DFT results

Q: What does HSE06 on r2SCAN+rVV10 geometries give for a vacuum-separated Hf<sub>0.5</sub>Zr<sub>0.5</sub>O<sub>2</sub> (-111) slab containing 2 cation layers and constructed from the monoclinic structure (space group P21/c) (Hf/Zr/Hf/Zr plane sequence, bare faces) (remark: not checked against measurements; the k-mesh can miss a band edge)?
A: The ionisation energy (face with the higher vacuum level) is 7.51 eV, the ionisation energy (face with the lower vacuum level) is 7.45 eV, the electron affinity (face with the higher vacuum level) is 2.15 eV, the electron affinity (face with the lower vacuum level) is 2.09 eV and the calculated band gap (counting any surface states) is 5.35 eV.

Q: What does r2SCAN+rVV10 give for a (11-20) slab in vacuum with 10 cation layers cleaved from bulk wurtzite GaN (space group P6_3mc) (ε<sub>∥</sub> = -2% (biaxial), no surface passivation) (remark: the same calculation in HSE06 missed its lab check; the k-mesh can miss a band edge)?
A: The ionisation energy (from the bulk band edge, mean of both faces) is 5.96 eV.

Q: What does r2SCAN+rVV10 give for a vacuum-separated HfO<sub>2</sub> (-101) slab containing 8 cation layers and constructed from the monoclinic structure (space group P21/c) (surface loading of 4 H<sub>2</sub>O for every 35 Å² of each face) (remark: not checked against measurements; some molecules are loosely bound and turn easily; sensitive to the arrangement of H; the k-mesh can miss a band edge)?
A: The ionisation energy (mean of both faces) is 6.13 eV, the electron affinity (mean of both faces) is 1.49 eV and the calculated band gap (counting any surface states) is 4.64 eV.

Task: estimate the r2SCAN+rVV10 result for a vacuum-separated ZrO<sub>2</sub> (111) slab containing 5 cation layers and constructed from the monoclinic structure (space group P21/c) (surface loading of 3 HCl for every 49 Å² of each face) (remark: not checked against measurements; sensitive to the arrangement of H; the k-mesh can miss a band edge).
Answer: ionisation energy (mean of both faces) 7.77 eV, electron affinity (mean of both faces) 4.00 eV and calculated band gap (counting any surface states) 3.78 eV

Q: What does r2SCAN+rVV10 give for a free-standing rock-salt (Fm-3m) MgO(100) slab with 8 cation layers (2×2 periodicity, peroxide formed by adding 1 O to each face per 35 Å² cell) (remark: not checked against measurements; the k-mesh can miss a band edge)?
A: The ionisation energy (mean of both faces) is 5.88 eV, the electron affinity (mean of both faces) is 1.71 eV and the calculated band gap (counting any surface states) is 4.17 eV.

Q: What does r2SCAN+rVV10 give for a free-standing α-Ga<sub>2</sub>O<sub>3</sub>(0001) thin film (corundum, R-3c, 4 cation layers) (indexed with a = 5.0 Å, b = 5.0 Å, c = 13.4 Å, no adsorbates) (remark: the same calculation in HSE06 missed its lab check; the k-mesh can miss a band edge)?
A: The ionisation energy (from the bulk band edge, mean of both faces) is 7.11 eV.

Q: What does one-shot HSE06 on r2SCAN+rVV10 orbitals and geometries give for a (001) slab in vacuum with 6 cation layers cleaved from bulk θ-Al<sub>2</sub>O<sub>3</sub> (space group C2/m) (2 HCl adsorbed per side per 34 Å², (2×1) surface unit cell, indices of the 11.8 × 2.9 × 5.6 Å bulk cell) (remark: not checked against measurements; sensitive to the arrangement of H; the k-mesh can miss a band edge)?
A: The ionisation energy (mean of both faces) is 6.79 eV, the electron affinity (mean of both faces) is 2.35 eV and the calculated band gap (counting any surface states) is 4.43 eV.

Task: estimate the r2SCAN+rVV10 result for a free-standing (110) film of 4 cation layers cut from rutile (P42/mnm) TiO2 (2×1 cell, with 1 × (O replaced by 2 F) on each face per 38 Å² cell) (remark: not checked against measurements; the k-mesh can miss a band edge).
Answer: ionisation energy (mean of both faces) 8.31 eV, electron affinity (mean of both faces) 5.83 eV and calculated band gap (counting any surface states) 2.47 eV

Task: estimate the r2SCAN+rVV10 result for a free-standing (0001) film of 3 cation layers cut from wurtzite (P63mc) ZnO (2×2 cell, with 2 × (OH⁻ added on the positive face and H⁺ added on the negative face) per 36 Å² cell) (remark: the same calculation in HSE06 missed its lab check; sensitive to the arrangement of H; the k-mesh can miss a band edge).
Answer: ionisation energy (from the bulk band edge, polarization's positive face) 4.15 eV and ionisation energy (from the bulk band edge, polarization's negative face) 4.99 eV